formula & case & functional & average length of the bonds formed by Be within a ferroelectric domain [Å] & mean Be bond length at the domain wall [Å] & average Be bond length at the saddle point of domain-wall motion [Å] \\
\hline
(31-40) 180° domain wall in wurtzite BeO & kinked IDB*, kink spacing 3½ cells, migrating by kink motion & r2SCAN+rVV10 & 1.642 & 1.637 & 1.634 \\